Formula; Symmetry; Case; Functional; Remark; Result; experiment
La2YAlO6; R-3; -; PBEsol; -; bulk modulus 155 GPa; -
monoclinic CuNiGe₃O₈; Cm, No. 8; -2.25% biaxial strain in the (100) plane, other dimensions held; r2SCAN; -; "maximum atom-resolved spin moment 1.667 μ_B; average of the two in-plane principal stresses (tension taken as positive) -12.38 GPa"; -
Mn5FeAl3; Fmm2; -; PBEsol; -; bulk modulus 225 GPa; -
monoclinic Ca₂Zn₂SeTe₃; Cm, No. 8; -; PBEsol; -; "S-wave velocity of the polycrystalline material 1.792 km/s; Debye temperature Θ_D from the average sound velocity 194.9 K"; -
trigonal SrGeSO₆; P312, No. 149; -; r2SCAN; -; calculated bandgap energy 4.49 eV; -
trigonal MgCd₂S₂Te; P3m1, No. 156; +3% biaxial strain in the (0001) plane; SevenNet-l3i5 (machine-learned potential); -; lowest ω_opt(Γ) (< 0 if imaginary) 36.30 cm-1; -
orthorhombic InGaP₂; Cmmm, No. 65; at 1.5 GPa; PBEsol+D3; -; calculated smallest valence-to-conduction band gap at the same k-point 1.030 eV; Ga0.5In0.5P (alloy, F-43m) at ambient pressure: band gap 1.9 eV (298 K, direct, disordered, lattice-matched to GaAs, spectroscopic ellipsometry)
orthorhombic NbWV₂Si₄; Pmm2, No. 25; -; r2SCAN; -; calculated bandgap energy 0.00 eV; -
rhombohedral Hf₃MoW₂N₆; R32, No. 155; -; BEEF-vdW; -; density of states within about 0.4 eV of the Fermi energy 0.430 states/eV per atom; -
YTiO; P4/nmm; -; rSCAN; -; density of states within about 0.2 eV of the Fermi energy 0.888 states/eV per atom; -
trigonal Ba₂SrBi₂; P3̄m1, No. 164; -; PET-OMat-S+D3(BJ) (machine-learned potential); -; "lowest ω_opt(Γ) (< 0 if imaginary) 46.28 cm-1; mean phonon thermal conductivity κ_ph at a temperature of 300 K 0.850 W/(m·K); lattice thermal conductivity perpendicular to the c axis at 300 K 0.797 W/(m·K); lattice thermal conductivity κ_L along c at 300 K 0.957 W/(m·K); average κ_L at 300 K (isotopically pure) 0.850 W/(m·K)"; -
ZrSnPtS6; P3m1; +2.25% shear strain between [11-20] and [1-100]; GLLB-SC; -; calculated bandgap energy 1.33 eV; -
rhombohedral CsYSSe; R3m, No. 160; -; HSE06; -; average volume per atom 30.8 Å^3/atom; -
HfN; P-62m; -; HSE06; -; E_f -1.50 eV/atom; HfN (B1, Fm-3m): formation enthalpy -88.2 kcal/mol (298 K)
tetragonal NbW₄; I4/m, No. 87; -; MACE-MPA-0 (machine-learned potential); -; average volume per atom 16.4 Å^3/atom; -
orthorhombic Rb₂CuAuC₄; Pmmm, No. 47; -; HSE06; without LO-TO splitting; highest-frequency Γ mode without LO–TO splitting 2081 cm-1; -
orthorhombic TiWCoCu; Pmmm, No. 47; -; PBEsol; -; "density of states within about 0.4 eV of the Fermi energy 0.895 states/eV per atom; ω_max(Γ) of the simulation cell 333.4 cm-1"; -
orthorhombic BaMgGe; Pnma, No. 62; -; GAM; doubtful: it relaxed to a cell whose proportions differ from the given one's by over 8%; E_f -0.12 eV/atom; -
Pt2B; P63/mmc; -; SCAN; -; calculated bandgap energy 0.00 eV; -
tetragonal Na₂MgSiTe₄; I4̄2m, No. 121; -; PBEsol; -; "hole effective mass (harmonic mean over directions) 0.611 m_e; shear modulus (VRH average) 9.36 GPa; Hill Young's modulus E_H 24.88 GPa; second-order elastic constant C11 30.16 GPa; second-order elastic constant C12 23.36 GPa"; -
BaNi4O8; R-3m; -; r2SCAN-L; -; "density of states within about 0.4 eV of the Fermi energy 0.524 states/eV per atom; spin polarisation in the vicinity of the Fermi level 48.33 %; maximum atom-resolved spin moment 1.304 μ_B"; -
monoclinic K₃GeSe₃; C2/m, No. 12; -2.4% biaxial strain in the (010) plane; PBEsol; -; total (electronic + ionic) dielectric constant 8.9; -
rhombohedral BaNiBr₆; R3̄m, No. 166; -; HSE06; -; E_f -1.08 eV/atom; -
Mg2Si2P3Sb; C2; -; PBEsol+D3; doubtful: it includes the strain energy of another functional's geometry; E_f -0.32 eV/atom; -